Computed values

At the r2SCAN level, Mg3Sr5 (P4/mmm) shows a λ at the reflectance dip of 530 nm and a reflectivity at the dip of 46 %.
According to r2SCAN, CuZn2GeSe4 (I-42m) has a λ at the reflectance dip of 560 nm and a reflectivity at the dip of 21 %.
According to r2SCAN, AlGa2Sr2 (C2/m) has a λ at the reflectance dip of 420 nm and a reflectivity at the dip of 42 %.
At the r2SCAN level, Mg2Sr (Fd-3m) shows a λ at the reflectance dip of 440 nm and a reflectivity at the dip of 48 %.
At the r2SCAN level, Ir5SnZr2 (Pbam) shows a λ at the reflectance dip of 690 nm and a reflectivity at the dip of 53 %.
According to r2SCAN, PdSc6Te2 (P-62m) has a λ at the reflectance dip of 500 nm and a reflectivity at the dip of 37 %.
According to r²SCAN+rVV10, chalcopyrite As2CdSn has a λ at the reflectance dip of 490 nm and a reflectivity at the dip of 33 %.
According to r2SCAN, Al3Mg2Ni (P6_3/mmc) has a λ at the reflectance dip of 460 nm and a reflectivity at the dip of 64 %.
At the r2SCAN level, PrPtSb (P6_3mc) shows a λ at the reflectance dip of 410 nm and a reflectivity at the dip of 38 %.
According to r2SCAN, NdCoSi (P4/nmm) has a λ at the reflectance dip of 450 nm and a reflectivity at the dip of 37 %.
According to r2SCAN, AsCrZr (P-62m) has a λ at the reflectance dip of 700 nm and a reflectivity at the dip of 50 %.
According to r2SCAN, Ag3Au2Ca4 (P-3m1) has a λ at the reflectance dip of 540 nm and a reflectivity at the dip of 60 %.
According to r2SCAN, Mg5Cu6Al (Immm) has a λ at the reflectance dip of 690 nm and a reflectivity at the dip of 64 %.
According to r2SCAN, Ta6RuGa (Pm-3) has a λ at the reflectance dip of 420 nm and a reflectivity at the dip of 56 %.
According to r²SCAN+rVV10, Ca2HgSb (Amm2) has a λ at the reflectance dip of 430 nm and a reflectivity at the dip of 39 %.
At the r2SCAN level, Al4Ru (Cm) shows a λ at the reflectance dip of 670 nm and a reflectivity at the dip of 46 %.
According to r2SCAN, Au6CaSr (Pm-3) has a λ at the reflectance dip of 540 nm and a reflectivity at the dip of 39 %.
At the r2SCAN level, Ca2IrMg3 (P6_3/mmc) shows a λ at the reflectance dip of 580 nm and a reflectivity at the dip of 58 %.
At the r2SCAN level, HfIrRuZr (F-43m) shows a λ at the reflectance dip of 660 nm and a reflectivity at the dip of 43 %.
According to r2SCAN, La2Pd2Sr (P4/mbm) has a λ at the reflectance dip of 410 nm and a reflectivity at the dip of 38 %.
At the r2SCAN level, B2CaCoRu (I-4m2) shows a λ at the reflectance dip of 440 nm and a reflectivity at the dip of 31 %.
According to r²SCAN+rVV10, La4Sb8Zn3 (I-42m) has a λ at the reflectance dip of 630 nm and a reflectivity at the dip of 41 %.
According to r2SCAN, CuLaYZn (P4mm) has a λ at the reflectance dip of 550 nm and a reflectivity at the dip of 50 %.
According to r2SCAN, Nb2Ta3 (I4/mmm) has a λ at the reflectance dip of 570 nm and a reflectivity at the dip of 42 %.